Task: estimate the r2SCAN, from the optical spectrum result for NaB2P2 (Pmm2).
Answer: plasma energy of the free electrons 4.66 eV

Q: What does r2SCAN, from the optical spectrum give for InLiSn4 (P4/mmm)?
A: The plasma energy of the free electrons is 6.28 eV.

Q: What does PBE, from the optical spectrum give for NPtSr (P4/mmm) (wavelength: 633, thickness: 10)?
A: The plasma energy of the free electrons is 5.20 eV.

Task: estimate the r2SCAN, from the optical spectrum result for Rb3I2 (R-3m).
Answer: plasma energy of the free electrons 1.70 eV

Q: What does r2SCAN, from the optical spectrum give for Li3H2 (R-3m)?
A: The plasma energy of the free electrons is 3.71 eV.

Task: estimate the r2SCAN, from the optical spectrum result for CaIrSn2 (Cmcm).
Answer: plasma energy of the free electrons 4.04 eV

Q: What does r2SCAN, from the optical spectrum give for HgInMg2 (I4/mmm)?
A: The plasma energy of the free electrons is 9.63 eV.

Q: What does r2SCAN, from the optical spectrum give for CuAs2 (Pa-3)?
A: The plasma energy of the free electrons is 5.13 eV.